Calculated properties

According to r2SCAN, the perfect 0° (screw) dislocation in BP in F-43m (Burgers vector 1/2⟨110⟩, line along ⟨110⟩, core structure: glide set, reconstructed with a double period, dipole array with cores 16 Å apart) (remark: not checked against measurements) has a lower end of the bond-angle range in the core region of 90 degrees, a maximum bond angle at the dislocation core of 127 degrees, a (ΔV/V_bulk)_min of the atomic Voronoi cells at the core of -4.2 % and a most positive relative deviation of a core atom's Voronoi cell volume from its bulk value of 14.0 %.